DFT-PBEsol predicts that Mo at the Σ3 (111)[1-10] symmetric tilt grain boundary in fcc Rh (one solute atom per 0.75 nm²) (remark: the same calculation in r2SCAN missed its lab check) has a minimum segregation energy over all sites, relative to a substitutional site in bulk Rh (negative if bound) of -0.06 eV. DFT-PBEsol gives Al at the coherent interface of Rh(111) with Ru(0001) (one solute atom per 0.75 nm², matched at 1:1 surface cells, rotated by 0°, Ru strained by -0.6% and -0.6%) (remark: not checked against measurements; an idealized interface, with no sites tried inside the Ru) a minimum segregation energy over all sites, relative to a substitutional site in bulk Rh (negative if bound) of 0.02 eV. DFT-r2SCAN gives Si impurity at the coincidence interface of (111)-oriented Rh and (0001)-oriented Ti (solute replacing Rh at its most open site, area per solute 1.00 nm², 16:13 surface unit-cell matching, misorientation 13.9°, Ti ε = 1.6% / 1.6%) (remark: not checked against measurements; an idealized interface, with no sites tried inside the Ti; a lower structure may exist) an energy change on moving the solute from a substitutional site in bulk Rh to the segregation site of 0.53 eV. DFT-r2SCAN gives Mo at the Rh(111)/N-terminated wurtzite AlN(000-1) coincidence interface (substitutional at the Rh site under greatest compression, 0.75 nm² per solute, 4:3 supercell matching, rotation 30°, in-plane strain in AlN of -0.1% and -0.1%) (remark: not checked against measurements; an idealized interface, with no sites tried inside the AlN) an energy change on moving the solute from a substitutional site in bulk Rh to the segregation site of 0.13 eV. DFT-r2SCAN gives Sn at the coincidence-lattice interface between Rh(111) and Si-terminated 3C-SiC(111) (1 solute per 0.75 nm², 4:3 surface unit cell match, twist angle 30°, SiC strain 0.7% and 0.7%) (remark: not checked against measurements; an idealized interface, with no sites tried inside the SiC) a minimum segregation energy over all sites, relative to a substitutional site in bulk Rh (negative if bound) of -0.12 eV. DFT-r2SCAN gives Cr segregant at the coincidence interface between Rh(111) and β-Si3N4(0001) (solute replacing the most open Rh atom, one per 1.56 nm², 25:3 surface-cell coincidence, 30° rotation, strain on Si3N4 2% and 2%) (remark: not checked against measurements; an idealized interface, with no sites tried inside the Si3N4) an energy change on moving the solute from a substitutional site in bulk Rh to the segregation site of -0.07 eV.